Calculated properties

PBEsol predicts that Zn4Sb2S (P4/mmm) (remark: doubtful) has a mean density of states in a window of roughly ±0.2 eV centred on EF of 0.350 states/eV per atom. WC predicts that intermetallic ScTaV2Re2 (Imm2) (at 8 GPa) has a mean density of states in a window of roughly ±0.2 eV centred on EF of 0.457 states/eV per atom. AM05 predicts that the titanium tungsten nitride TiWN2 (P4/mmm) has a mean density of states in a window of roughly ±0.2 eV centred on EF of 0.502 states/eV per atom and a mean carrier speed at the Fermi energy of 6.506 10⁵ m/s. r2SCAN+rVV10 gives Fe2SSe (P4/nmm) (remark: doubtful) a mean density of states in a window of roughly ±0.2 eV centred on EF of 0.615 states/eV per atom. rSCAN gives SrFe2As2 (I4/mmm) a mean density of states in a window of roughly ±0.2 eV centred on EF of 0.541 states/eV per atom. rev-vdW-DF2 gives intermetallic BaPd2Bi2 (P4/mmm) a mean density of states in a window of roughly ±0.2 eV centred on EF of 0.648 states/eV per atom. WC predicts that α-aluminum has a mean density of states in a window of roughly ±0.2 eV centred on EF of 0.384 states/eV per atom and a mean carrier speed at the Fermi energy of 14.94 10⁵ m/s. PBEsol predicts that Ta2GeTe (Imm2) (+3% isotropic strain within the (010) plane) has a mean density of states in a window of roughly ±0.2 eV centred on EF of 0.246 states/eV per atom, a mean carrier speed at the Fermi energy of 3.940 10⁵ m/s, an energy difference ΔE with respect to the unstrained lattice of 22.88 meV/atom and an average in-plane stress (tensile positive) of 6.394 GPa. rev-vdW-DF2 gives HfSnSe4 (R-3m) (at 6 GPa) a mean density of states in a window of roughly ±0.2 eV centred on EF of 0.511 states/eV per atom. PBEsol gives intermetallic TiCu (P-6m2) a mean density of states in a window of roughly ±0.2 eV centred on EF of 1.081 states/eV per atom and a mean carrier speed at the Fermi energy of 2.910 10⁵ m/s. PBEsol predicts that intermetallic NiAgCu2 (P2_1/m) (-3% equibiaxial strain in (010), other strain components zero) has a mean density of states in a window of roughly ±0.2 eV centred on EF of 0.457 states/eV per atom, an energy difference ΔE with respect to the unstrained lattice of 28.82 meV/atom and an average in-plane stress (tensile positive) of -13.08 GPa. PBE+D3(BJ) gives the niobium tungsten sulfide NbWS4 (Cm) (+1.2% isotropic strain within the (100) plane) a mean density of states in a window of roughly ±0.2 eV centred on EF of 0.440 states/eV per atom, an energy difference ΔE with respect to the unstrained lattice of 3.849 meV/atom and an average in-plane stress (tensile positive) of 3.075 GPa. PBEsol gives orthorhombic Ti3Sn (uniaxially strained by +2% along [010], zero transverse strain) a mean density of states in a window of roughly ±0.2 eV centred on EF of 0.941 states/eV per atom, an energy difference ΔE with respect to the unstrained lattice of 2.792 meV/atom and an applied uniaxial stress (σ > 0 for tension) of 3.763 GPa. rVV10 predicts that intermetallic NbW5 (Cmmm) (at 6 GPa) has a mean density of states in a window of roughly ±0.2 eV centred on EF of 0.405 states/eV per atom. PBE predicts that the hafnium tantalum carbide HfTaC2 (P-4m2) has a mean density of states in a window of roughly ±0.2 eV centred on EF of 0.327 states/eV per atom and a mean carrier speed at the Fermi energy of 6.019 10⁵ m/s. rSCAN predicts that the platinum palladium germanide PtPd3Ge4 (Pm) has a mean density of states in a window of roughly ±0.2 eV centred on EF of 0.274 states/eV per atom.